Simulation summary

Crystal, Space group, Case, Functional, Remark, Result
monoclinic HfO2, "P21/c, No. 14", "Br(O), lowest-energy structure taken separately for each charge", r2SCAN meta-GGA, not checked against measurements, "(3+/1+) level relative to the valence band maximum 0.16 eV; rate of change with pressure of ET − EV for the (+3/+1) level -17 meV/GPa; pressure coefficient of the (+3/+1) transition level relative to the conduction band, as depth below the CBM 23 meV/GPa"
4H-SiC, "P63mc, No. 186", "O(C)–B(Si) pair, lowest-energy structure taken separately for each charge", HSE06 hybrid DFT, not checked against measurements, "(1+/0) level relative to the valence band maximum 2.78 eV; rate of change with pressure of ET − EV for the (+1/0) level 5 meV/GPa; pressure coefficient of the (+1/0) transition level relative to the conduction band, as depth below the CBM -3 meV/GPa"